Calculated properties

formula, symmetry, system, theory, result
kyanite-type Al2GeO5, P-1, -, r²SCAN, "lattice contribution to the thermal conductivity at room temperature, maximized over direction (Boltzmann equation, r2SCAN functional) 24.04 W m-1 K-1"
CuGa3As2Te2, P-4m2, -, r2SCAN+rVV10, "lattice contribution to the thermal conductivity at room temperature, maximized over direction (Boltzmann equation, r2SCAN functional) 15.56 W m-1 K-1"
ordered Mg0.25Cd0.25Zn0.5O, Pc, temperature: 300, r²SCAN, "lattice contribution to the thermal conductivity at room temperature, maximized over direction (Boltzmann equation, r2SCAN functional) 12.70 W m-1 K-1; directionally averaged lattice thermal conductivity κl at room temperature for a monoisotopic composition (Peierls–Boltzmann equation, r2SCAN) 11.32 W m-1 K-1; four-phonon scattering rate of heat-carrying phonons normalized to their total rate at room temperature (Boltzmann equation, r2SCAN functional) 8.4 %; phonon mean free path at which the normalized cumulative κL reaches 0.5 (BTE with r2SCAN, T = 300 K) 107.3 nm; aa component of the lattice thermal conductivity tensor at room temperature (BTE with r2SCAN force constants) 10.81 W m-1 K-1; lattice thermal conductivity along the b axis at room temperature (BTE, r2SCAN) 9.23 W m-1 K-1"
ZnGaPS, R3m, -, r2SCAN+rVV10, "lattice contribution to the thermal conductivity at room temperature, maximized over direction (Boltzmann equation, r2SCAN functional) 35.47 W m-1 K-1"